Relaxed structures from a DFT study of these cases:
- Sn on Zn's site with added H near the interface of amorphous Al2O3 on ZnO(11-20)
- Sn on Zn's site near the interface of amorphous Al2O3 on ZnO(11-20)

They can include metastable forms and reference structures, such as a clean host or a free molecule. Learned potentials proposed many of the starting structures, and made any amorphous part.

A periodic cell (Al50HO139SnZn63, net moment 1 μB), relaxed in r2SCAN:
254
Lattice="11.2082 0 0 0 10.4233 0 0 0 24.4161" pbc="T T T"
Zn 7.531 2.718 0.249
O 3.934 7.175 0.505
O 9.656 1.75 0.585
Zn 3.817 5.177 0.623
O 7.558 10.075 0.588
Zn 9.547 10.218 0.595
O 7.541 4.645 0.658
O 3.776 2.097 0.841
Zn 1.858 2.637 0.787
O 1.858 4.639 0.756
O 9.464 7.305 0.844
Zn 1.992 7.934 0.778
Zn 7.63 7.964 0.829
O 1.985 9.837 0.774
Zn 3.73 0.093 0.928
Zn 9.293 5.278 0.954
O 6.718 2.107 2.153
Zn 10.338 2.538 2.246
Zn 6.63 5.222 2.227
Zn 4.819 7.819 2.247
Zn 6.723 0.153 2.298
O 4.725 4.662 2.28
O 6.672 7.217 2.346
O 4.875 9.809 2.311
O 10.376 9.787 2.339
Zn 1.024 10.416 2.332
O 1.027 1.978 2.374
Zn 4.877 2.699 2.392
O 10.399 4.534 2.364
O 1.118 7.194 2.419
Zn 10.475 7.834 2.439
Zn 1.024 5.244 2.473
Zn 7.602 2.639 3.824
O 3.897 1.971 3.933
O 9.457 1.975 3.907
O 7.569 4.61 3.892
Zn 3.866 5.235 3.949
O 3.898 7.21 3.885
O 7.601 9.801 3.886
Zn 3.893 10.412 3.921
Zn 9.464 0 3.953
Zn 2.022 2.58 3.959
O 2.018 4.558 3.997
Zn 9.443 5.178 3.989
O 9.472 7.157 3.988
Zn 2.037 7.843 4.017
Zn 7.611 7.818 3.959
O 2.019 9.812 3.959
O 6.693 1.957 5.463
Zn 10.419 2.571 5.514
O 4.808 4.557 5.548
Zn 6.673 5.207 5.521
Zn 4.826 7.791 5.526
O 4.842 9.767 5.514
Zn 6.71 10.403 5.534
O 1.079 1.948 5.566
Zn 4.831 2.58 5.554
O 10.416 4.547 5.578
Zn 1.069 5.182 5.605
O 1.079 7.159 5.602
O 6.69 7.182 5.585
Zn 10.416 7.785 5.59
O 10.397 9.763 5.569
Zn 1.048 10.398 5.557
O 9.503 1.909 7.137
Zn 7.658 2.579 7.051
O 7.63 4.552 7.117
O 3.879 7.118 7.131
Zn 3.851 10.383 7.059
O 3.893 1.934 7.189
Zn 2.016 2.567 7.166
O 2.005 4.539 7.224
Zn 3.872 5.147 7.166
Zn 9.498 5.165 7.205
O 9.493 7.144 7.213
Zn 2.025 7.774 7.204
Zn 7.625 7.775 7.205
O 2.002 9.751 7.168
O 7.615 9.756 7.174
Zn 9.498 10.357 7.219
O 6.735 1.97 8.674
Zn 6.712 5.123 8.739
Zn 4.838 7.623 8.749
O 4.764 9.615 8.65
O 1.077 1.921 8.79
Zn 10.401 2.523 8.751
Zn 4.877 2.599 8.751
O 10.429 4.498 8.826
O 4.814 4.553 8.82
Zn 1.068 5.18 8.824
O 6.719 7.1 8.848
Zn 10.439 7.749 8.807
Zn 1.099 10.376 8.778
Zn 6.731 10.38 8.801
O 1.118 7.164 8.867
O 10.469 9.726 8.85
H 5.778 0.695 10.304
Zn 7.628 2.486 10.336
Zn 1.956 2.663 10.34
O 7.639 4.466 10.332
O 9.489 1.815 10.376
O 3.826 2.055 10.438
O 9.55 7.049 10.425
O 3.946 7.086 10.428
Zn 2.098 7.718 10.441
O 7.718 9.626 10.356
O 2.187 9.771 10.392
Sn 4.127 10.421 10.409
O 1.978 4.615 10.487
Zn 3.89 5.104 10.463
Zn 9.515 5.061 10.475
Zn 7.673 7.676 10.454
Zn 9.556 10.246 10.522
Zn 10.482 2.387 11.923
O 1.166 1.81 11.979
Zn 6.796 5.05 12.007
O 4.969 9.517 11.956
Zn 6.789 10.219 12.04
O 6.779 1.858 12.093
O 10.507 4.349 12.088
O 4.883 4.52 12.138
Zn 4.893 7.616 12.098
Zn 10.446 7.63 12.056
Zn 1.157 10.241 12.133
Zn 4.885 2.509 12.178
Zn 1.107 5.18 12.223
O 1.216 7.224 12.229
O 10.5 9.612 12.205
O 6.763 7.021 12.258
O 8.016 4.147 13.167
O 9.26 6.532 13.241
O 8.027 9.287 13.229
O 2.606 9.48 13.247
O 2.456 4.21 13.318
O 9.322 1.54 13.429
O 3.581 1.651 13.383
Al 2.041 2.497 13.397
O 3.733 6.788 13.444
Al 7.773 2.46 13.456
Al 7.864 7.563 13.581
Al 2.294 7.796 13.573
Al 9.668 4.834 13.661
Al 3.978 5.036 13.667
Al 9.583 9.964 13.916
Al 3.727 0.078 14.194
O 0.654 2.853 14.391
O 0.246 5.529 14.359
O 11.141 0.282 14.605
O 5.342 10.116 14.616
O 6.815 2.005 14.845
Al 10.431 1.97 14.847
O 9.975 8.375 14.838
O 4.897 4.166 14.886
O 9.557 3.697 15.08
Al 11.154 7.065 15.141
O 1.387 8.118 15.111
O 7.539 7.359 15.339
Al 6.759 0.276 15.407
Al 1.3 4.31 15.383
O 8.546 10.39 15.53
O 2.581 0.303 15.659
O 2.78 5.527 15.677
Al 1.007 9.847 15.703
Al 6.179 3.228 15.967
O 2.454 3.021 16.083
Al 3.793 4.131 16.331
O 6.865 4.879 16.264
O 4.984 7.707 16.331
Al 8.998 7.844 16.271
Al 6.337 6.557 16.43
O 10.155 1.823 16.607
O 10.305 6.681 16.634
Al 9.94 3.575 16.812
Al 3.183 1.55 16.945
O 0.313 4.396 16.895
O 4.711 2.649 16.951
Al 3.453 6.735 16.978
O 6.359 0.084 17.109
Al 9.458 0.204 17.099
O 11.135 9.761 17.203
O 7.32 2.779 17.363
O 4.536 5.364 17.508
Al 5.037 9.134 17.643
O 1.738 6.794 17.724
O 8.746 8.816 17.698
O 3.925 0.065 17.866
Al 7.423 4.608 17.94
Al 0.167 5.917 17.996
O 7.209 6.608 18.011
Al 7.039 1.296 18.246
O 9.191 4.469 18.172
O 3.875 7.9 18.403
O 2.136 1.573 18.482
O 8.685 0.758 18.629
O 2.789 4.14 18.916
Al 7.604 8.112 18.884
Al 11.106 9.038 18.861
Al 1.324 3.053 19.13
Al 4.506 4.514 19.089
O 10.689 7.313 19.129
Al 2.36 7.641 19.148
Al 2.834 0.121 19.233
O 6.144 9.102 19.159
O 6.264 4.187 19.255
O 1.634 9.231 19.31
O 10.86 2.405 19.36
O 0.396 4.764 19.425
Al 9.972 3.969 19.766
O 6.291 1.493 19.928
Al 9.69 1.276 20.099
O 10.392 9.961 20.186
O 8.646 2.793 20.317
Al 6.976 3.151 20.548
O 2.188 6.646 20.499
O 8.166 7.75 20.502
Al 5.738 10.269 20.458
Al 2.315 4.81 20.699
Al 9.804 6.974 20.659
O 3.933 10.303 20.669
O 4.187 4.747 20.824
O 1.748 3.048 20.901
O 9.479 5.247 20.927
O 6.88 4.403 21.825
O 11.042 7.669 21.766
O 6.661 9.667 21.839
O 1.387 0.161 22.018
O 10.145 1.177 21.968
Al 10.883 9.922 21.956
Al 5.291 5.1 22.134
O 5.464 6.86 22.141
Al 7.109 7.802 22.123
Al 1.642 1.964 22.223
Al 1.606 7.112 22.152
O 1.815 5.289 22.382
Al 3.142 10.12 22.351
Al 8.652 4.957 22.534
O 2.938 8.282 22.534
O 3.302 1.582 22.722
O 8.49 6.814 22.784
O 8.788 3.301 23.097
Al 10.117 2.266 23.373
Al 4.583 7.935 23.408
O 10.158 9.239 23.443
O 0.67 2.749 23.513
O 4.624 4.183 23.517
O 6.125 1.589 23.608
O 10.293 5.335 23.608
Al 10.217 7.385 23.566
O 4.522 9.82 23.572
Al 6.363 10.18 23.606
Al 4.554 2.406 23.672
Al 0.834 5.119 23.793
O 6.393 8.261 23.808
O 0.866 7.014 23.918

A periodic cell (Al50HO139SnZn63, charge +1), relaxed in r2SCAN:
254
Lattice="11.2082 0 0 0 10.4233 0 0 0 24.4161" pbc="T T T"
Zn 7.529 2.7 0.256
O 3.928 7.166 0.509
O 9.629 1.741 0.589
Zn 3.811 5.167 0.618
O 7.547 10.058 0.601
Zn 9.535 10.206 0.592
O 7.533 4.615 0.685
O 3.765 2.089 0.847
Zn 1.845 2.625 0.791
O 1.85 4.631 0.76
O 9.454 7.288 0.841
Zn 1.985 7.93 0.774
Zn 7.622 7.947 0.834
O 1.979 9.831 0.784
Zn 3.726 0.084 0.933
Zn 9.284 5.259 0.936
O 6.699 2.096 2.188
Zn 10.315 2.531 2.249
Zn 6.619 5.21 2.239
Zn 4.808 7.816 2.247
Zn 6.708 0.144 2.303
O 4.711 4.658 2.281
O 4.859 9.805 2.329
O 10.364 9.78 2.34
Zn 1.01 10.414 2.332
O 1.006 1.976 2.382
Zn 4.861 2.695 2.397
O 10.384 4.528 2.365
O 1.104 7.19 2.416
O 6.659 7.207 2.352
Zn 10.461 7.826 2.431
Zn 1.007 5.24 2.467
O 3.872 1.979 3.943
O 9.439 1.971 3.918
Zn 7.582 2.635 3.854
O 7.554 4.606 3.912
Zn 3.844 5.246 3.934
O 3.883 7.221 3.889
O 7.587 9.798 3.896
Zn 3.873 10.42 3.932
Zn 9.45 10.419 3.949
Zn 1.997 2.585 3.965
O 1.998 4.563 3.996
Zn 9.425 5.178 3.98
O 9.455 7.157 3.986
Zn 7.592 7.813 3.963
Zn 2.021 7.85 4.008
O 2.001 9.818 3.966
O 6.673 1.969 5.507
Zn 10.391 2.577 5.525
O 4.784 4.574 5.53
Zn 6.651 5.201 5.536
Zn 4.805 7.819 5.528
O 4.81 9.793 5.536
Zn 6.679 10.415 5.527
O 1.053 1.957 5.577
Zn 4.81 2.599 5.554
O 10.396 4.553 5.577
Zn 1.046 5.195 5.595
O 1.063 7.171 5.594
O 6.662 7.179 5.586
Zn 10.4 7.79 5.582
O 10.396 9.768 5.564
Zn 1.048 10.406 5.57
Zn 7.604 2.551 7.136
O 7.6 4.528 7.133
Zn 3.838 5.202 7.126
O 3.852 7.17 7.133
O 7.613 9.764 7.141
Zn 3.873 10.408 7.131
O 9.469 1.927 7.153
O 3.891 1.972 7.201
Zn 2.004 2.563 7.171
O 1.989 4.537 7.201
Zn 9.459 5.162 7.191
O 9.463 7.14 7.193
Zn 1.997 7.809 7.199
Zn 7.605 7.791 7.19
O 2 9.787 7.191
Zn 9.477 10.375 7.194
Zn 4.875 2.689 8.735
O 4.823 4.667 8.744
Zn 6.714 5.184 8.743
O 4.847 9.642 8.68
O 1.071 1.946 8.817
O 6.67 1.905 8.782
Zn 10.383 2.526 8.765
O 10.371 4.499 8.819
Zn 1.011 5.154 8.78
O 1.045 7.121 8.792
Zn 4.829 7.673 8.757
Zn 10.396 7.768 8.79
O 10.398 9.744 8.832
Zn 6.71 10.335 8.782
Zn 1.045 10.379 8.801
O 6.721 7.15 8.851
Sn 3.827 0.087 10.334
Zn 2.047 2.689 10.317
O 7.599 4.483 10.34
O 9.453 1.844 10.384
Zn 7.573 2.506 10.406
Zn 3.846 5.165 10.391
O 3.897 7.101 10.402
O 9.501 7.078 10.411
Zn 2.007 7.609 10.405
O 1.889 9.556 10.399
O 7.654 9.719 10.385
O 4.021 2.703 10.547
O 1.921 4.669 10.46
Zn 9.471 5.086 10.466
Zn 7.631 7.758 10.469
Zn 9.51 10.276 10.515
H 4.401 3.357 11.18
O 4.987 9.569 11.674
O 1.188 1.814 11.924
Zn 10.508 2.4 11.887
Zn 6.759 5.093 12.009
Zn 10.415 7.643 12.034
Zn 4.858 7.705 12.044
O 10.476 4.356 12.07
Zn 1.098 10.225 12.098
Zn 6.715 10.265 12.092
O 6.768 1.882 12.17
O 4.87 4.586 12.232
Zn 1.073 5.182 12.2
O 6.736 7.069 12.245
O 1.163 7.207 12.245
O 10.433 9.618 12.206
Zn 5.158 2.659 13.14
O 7.995 4.172 13.162
O 9.243 6.546 13.236
O 2.595 9.51 13.218
Al 2.031 2.51 13.337
O 2.427 4.228 13.307
O 7.974 9.319 13.269
O 9.365 1.528 13.412
O 3.722 6.873 13.419
O 3.552 1.667 13.484
Al 7.867 2.478 13.476
Al 2.259 7.832 13.534
Al 9.656 4.844 13.647
Al 7.842 7.581 13.571
Al 3.893 5.133 13.736
Al 9.571 9.965 13.904
Al 3.676 0.068 14.225
O 0.221 5.509 14.346
O 0.661 2.833 14.363
O 5.338 10.135 14.511
O 11.149 0.258 14.599
Al 10.458 1.938 14.842
O 6.775 2.009 14.797
O 4.879 4.039 14.804
O 9.957 8.382 14.832
O 9.53 3.655 15.046
Al 11.131 7.058 15.105
O 1.37 8.106 15.087
Al 1.294 4.285 15.339
O 7.539 7.347 15.332
Al 6.757 0.236 15.36
O 8.548 0.007 15.523
O 2.87 5.504 15.564
O 2.571 0.257 15.7
Al 0.99 9.818 15.712
Al 6.192 3.184 16.008
O 2.428 3.014 16.117
Al 3.796 4.076 16.316
O 6.816 4.855 16.259
O 4.991 7.691 16.315
Al 8.999 7.836 16.264
Al 6.353 6.556 16.421
O 10.181 1.817 16.603
O 10.302 6.677 16.612
Al 9.943 3.566 16.783
O 0.302 4.404 16.838
O 4.707 2.604 16.93
Al 3.16 1.522 16.97
Al 3.475 6.715 16.952
O 6.338 0.058 17.062
Al 9.462 0.203 17.095
O 11.124 9.745 17.204
O 7.324 2.743 17.354
O 4.508 5.316 17.485
O 1.762 6.748 17.678
O 8.725 8.807 17.68
Al 5.033 9.116 17.65
O 3.927 0.047 17.888
Al 7.417 4.601 17.936
Al 0.169 5.899 17.963
O 7.207 6.586 18.006
O 9.181 4.447 18.142
Al 7.029 1.252 18.234
O 3.885 7.861 18.392
O 2.132 1.551 18.508
O 8.68 0.738 18.622
O 2.789 4.115 18.941
Al 7.607 8.097 18.879
Al 11.112 9.027 18.863
Al 4.498 4.502 19.092
O 10.702 7.299 19.107
Al 2.359 7.6 19.122
O 6.15 9.098 19.148
Al 1.319 3.037 19.152
O 6.255 4.164 19.235
Al 2.831 0.096 19.253
O 1.643 9.195 19.294
O 10.857 2.381 19.365
O 0.379 4.738 19.374
Al 9.966 3.95 19.742
O 6.285 1.472 19.913
Al 9.683 1.26 20.101
O 10.393 9.946 20.183
O 8.639 2.78 20.302
Al 6.969 3.131 20.535
O 2.178 6.617 20.485
O 8.172 7.735 20.493
Al 5.737 10.253 20.462
Al 9.814 6.959 20.641
Al 2.34 4.789 20.724
O 3.935 10.281 20.679
O 4.201 4.735 20.829
O 1.73 3.047 20.923
O 9.486 5.233 20.905
O 6.885 4.388 21.808
O 11.042 7.659 21.756
O 6.661 9.652 21.84
O 1.386 0.143 22.012
O 10.133 1.159 21.97
Al 10.877 9.906 21.955
Al 5.302 5.085 22.142
O 5.467 6.846 22.143
Al 1.607 7.104 22.143
Al 7.111 7.787 22.123
Al 1.636 1.945 22.234
O 1.834 5.286 22.396
Al 3.142 10.104 22.358
Al 8.66 4.942 22.51
O 2.94 8.267 22.53
O 3.3 1.566 22.725
O 8.488 6.793 22.777
O 8.788 3.296 23.096
Al 10.108 2.25 23.375
Al 4.582 7.92 23.41
O 10.149 9.224 23.442
O 0.663 2.712 23.527
O 4.629 4.169 23.521
O 6.122 1.573 23.623
O 10.297 5.326 23.6
Al 10.21 7.371 23.561
O 4.519 9.804 23.581
Al 6.36 10.163 23.612
Al 4.551 2.392 23.679
Al 0.837 5.128 23.798
O 6.394 8.246 23.809
O 0.861 7.013 23.914

A periodic cell (Al50HO139SnZn63, charge +1), relaxed in r2SCAN:
254
Lattice="11.2082 0 0 0 10.4233 0 0 0 24.4161" pbc="T T T"
Zn 7.524 2.712 0.244
O 3.934 7.17 0.514
O 9.659 1.742 0.591
Zn 3.817 5.171 0.621
O 7.558 10.063 0.598
Zn 9.547 10.21 0.593
O 7.541 4.623 0.695
O 3.773 2.092 0.849
Zn 1.854 2.628 0.786
O 1.858 4.633 0.763
O 9.463 7.293 0.849
Zn 1.988 7.928 0.772
Zn 7.63 7.947 0.824
O 1.989 9.827 0.8
Zn 3.735 0.087 0.922
Zn 9.296 5.262 0.942
O 6.709 2.097 2.175
Zn 10.332 2.538 2.244
Zn 6.623 5.221 2.24
Zn 4.816 7.818 2.243
Zn 6.72 0.144 2.298
O 4.718 4.661 2.291
O 4.87 9.806 2.323
O 10.373 9.784 2.35
Zn 1.018 10.416 2.338
O 1.023 1.979 2.384
Zn 4.872 2.697 2.392
O 10.397 4.533 2.374
O 1.114 7.193 2.428
O 6.669 7.216 2.356
Zn 10.472 7.83 2.433
Zn 1.023 5.242 2.468
Zn 7.598 2.643 3.827
O 3.891 1.979 3.946
O 9.455 1.98 3.916
O 7.566 4.614 3.911
O 3.895 7.216 3.894
O 7.598 9.805 3.901
Zn 3.887 10.419 3.919
Zn 9.459 0.006 3.952
Zn 2.017 2.588 3.958
O 2.012 4.566 4.007
Zn 3.86 5.241 3.95
Zn 9.439 5.184 3.986
O 9.47 7.163 3.997
Zn 7.609 7.822 3.959
Zn 2.034 7.851 4.014
O 2.014 9.819 3.976
O 6.689 1.968 5.475
Zn 10.416 2.586 5.514
Zn 6.667 5.22 5.528
Zn 4.824 7.805 5.525
O 4.836 9.78 5.521
Zn 6.704 10.415 5.537
O 1.076 1.963 5.575
Zn 4.83 2.593 5.556
O 4.802 4.569 5.558
O 10.412 4.562 5.586
Zn 1.063 5.197 5.604
O 1.077 7.174 5.611
O 6.687 7.195 5.594
Zn 10.414 7.799 5.588
O 10.392 9.777 5.579
Zn 1.041 10.413 5.561
O 9.503 1.926 7.141
Zn 7.657 2.596 7.056
O 7.627 4.569 7.123
O 3.876 7.133 7.134
Zn 3.846 10.401 7.06
O 3.889 1.95 7.194
Zn 2.014 2.586 7.169
O 1.999 4.558 7.226
Zn 3.867 5.162 7.172
Zn 9.491 5.182 7.207
O 9.493 7.161 7.216
Zn 2.025 7.794 7.206
Zn 7.623 7.79 7.21
O 1.997 9.77 7.173
O 7.611 9.771 7.181
Zn 9.491 10.375 7.224
O 4.751 9.63 8.65
O 6.736 1.987 8.676
Zn 6.707 5.134 8.747
O 1.075 1.939 8.791
Zn 10.398 2.541 8.756
Zn 4.878 2.61 8.759
O 10.426 4.517 8.824
O 4.809 4.564 8.82
Zn 1.063 5.199 8.826
O 6.716 7.112 8.849
Zn 4.837 7.639 8.751
Zn 10.435 7.767 8.811
O 10.47 9.742 8.85
Zn 1.095 10.395 8.784
Zn 6.725 10.396 8.806
O 1.116 7.185 8.865
H 5.77 0.716 10.289
Zn 7.628 2.494 10.346
Zn 1.954 2.677 10.347
O 7.639 4.475 10.329
Sn 4.123 0.01 10.412
O 9.492 1.826 10.372
O 3.82 2.062 10.431
O 3.941 7.09 10.418
O 9.55 7.06 10.418
Zn 2.099 7.726 10.444
O 7.715 9.64 10.351
O 2.191 9.783 10.384
O 1.975 4.628 10.476
Zn 3.889 5.107 10.474
Zn 9.512 5.073 10.483
Zn 7.67 7.689 10.463
Zn 9.55 10.256 10.528
Zn 10.482 2.388 11.93
O 4.981 9.504 11.923
O 1.166 1.808 11.971
Zn 6.797 5.049 12.016
O 6.78 1.859 12.091
O 10.513 4.351 12.076
O 4.885 4.527 12.135
Zn 4.893 7.61 12.097
Zn 10.442 7.632 12.062
Zn 6.789 10.221 12.053
Zn 4.889 2.519 12.194
Zn 1.109 5.184 12.23
O 6.764 7.022 12.245
O 1.217 7.231 12.216
O 10.51 9.614 12.189
Zn 1.161 10.245 12.15
O 8.026 4.139 13.153
O 9.257 6.523 13.218
O 8.042 9.278 13.209
O 2.621 9.478 13.23
O 2.464 4.201 13.287
O 9.327 1.533 13.421
O 3.582 1.642 13.368
Al 2.044 2.493 13.392
O 3.729 6.787 13.43
Al 7.78 2.456 13.458
Al 7.868 7.559 13.575
Al 2.296 7.798 13.566
Al 9.674 4.831 13.656
Al 3.97 5.037 13.679
Al 9.588 9.958 13.916
Al 3.733 0.075 14.194
O 0.252 5.53 14.348
O 0.653 2.854 14.379
O 11.151 0.276 14.594
O 5.359 10.113 14.582
O 6.821 1.999 14.842
Al 10.435 1.965 14.843
O 9.98 8.363 14.823
O 4.902 4.15 14.874
O 9.559 3.691 15.072
Al 11.166 7.062 15.146
O 1.394 8.12 15.103
O 7.543 7.354 15.329
Al 6.763 0.27 15.403
Al 1.299 4.302 15.385
O 8.551 10.379 15.52
O 2.791 5.517 15.65
O 2.589 0.298 15.651
Al 1.012 9.846 15.705
Al 6.183 3.22 15.966
O 2.454 3.013 16.073
Al 3.798 4.118 16.324
O 6.865 4.873 16.259
O 4.986 7.7 16.323
Al 9.002 7.839 16.265
Al 6.343 6.554 16.423
O 10.154 1.816 16.599
O 10.309 6.678 16.63
Al 9.936 3.568 16.808
Al 3.186 1.542 16.946
O 4.712 2.636 16.942
O 0.309 4.391 16.887
Al 3.459 6.726 16.972
O 6.358 0.075 17.101
Al 9.457 0.196 17.097
O 11.138 9.756 17.198
O 7.321 2.773 17.36
O 4.532 5.35 17.5
Al 5.039 9.123 17.646
O 1.744 6.782 17.712
O 8.748 8.812 17.692
O 3.925 0.054 17.863
Al 7.423 4.606 17.937
Al 0.17 5.909 17.993
O 7.212 6.606 18.004
Al 7.037 1.288 18.243
O 9.191 4.464 18.168
O 3.88 7.885 18.401
O 2.139 1.566 18.48
O 8.685 0.752 18.626
O 2.79 4.131 18.918
Al 7.609 8.107 18.883
Al 11.111 9.036 18.86
Al 1.325 3.044 19.133
Al 4.505 4.509 19.088
O 10.696 7.31 19.124
Al 2.362 7.63 19.142
Al 2.837 0.114 19.232
O 6.148 9.098 19.158
O 6.264 4.183 19.25
O 1.639 9.222 19.306
O 10.86 2.396 19.357
O 0.396 4.756 19.418
Al 9.973 3.962 19.761
O 6.291 1.487 19.926
Al 9.69 1.27 20.098
O 10.395 9.956 20.188
O 8.648 2.788 20.32
Al 6.976 3.144 20.541
O 2.186 6.638 20.497
O 8.17 7.742 20.503
Al 5.741 10.263 20.458
Al 2.319 4.802 20.701
Al 9.811 6.968 20.651
O 3.935 10.296 20.67
O 4.189 4.738 20.825
O 1.746 3.042 20.905
O 9.483 5.242 20.922
O 6.882 4.393 21.823
O 11.041 7.658 21.769
O 6.66 9.66 21.844
O 1.388 0.153 22.025
O 10.146 1.172 21.973
Al 10.882 9.917 21.958
Al 5.292 5.091 22.134
O 5.464 6.852 22.146
Al 7.11 7.793 22.122
Al 1.641 1.957 22.226
Al 1.607 7.104 22.15
Al 3.144 10.112 22.348
O 1.824 5.283 22.386
Al 8.652 4.949 22.52
O 2.937 8.274 22.541
O 3.3 1.575 22.729
O 8.483 6.801 22.792
O 8.786 3.301 23.111
Al 10.116 2.262 23.376
Al 4.582 7.926 23.41
O 10.16 9.229 23.448
O 0.671 2.746 23.519
O 4.629 4.177 23.524
O 6.124 1.58 23.626
O 10.296 5.328 23.608
Al 10.218 7.373 23.564
O 4.521 9.813 23.578
Al 6.364 10.169 23.61
Al 4.553 2.4 23.677
Al 0.837 5.108 23.792
O 6.391 8.254 23.813
O 0.867 7.004 23.922
